Simulation summary

MACE-MPA-0 (machine-learned potential) run on InSc₂N₃ (C2/m), C2/m order with 44% unlike pairs finished: relative energy vs. the C2/m ordering with 50% heteroatomic pairs = -2.936 meV/atom
PET-MAD-S 1.6 (machine-learned potential) run on Sc₂AlN₃ (C2/m) finished: relative energy vs. the C2/m ordering with 50% heteroatomic pairs = -53.12 meV/atom
WC run on Ta₂ZrC₃ (C2/m) (remark: doubtful: it includes the strain energy of another functional's geometry) finished: relative energy vs. the C2/m ordering with 50% heteroatomic pairs = -12.72 meV/atom
LDA run on Pt₃S₂Se₄ (Cm) (remark: doubtful: it includes the strain energy of another functional's geometry) finished: relative energy vs. the C2/m ordering with 50% heteroatomic pairs = -0.912 meV/atom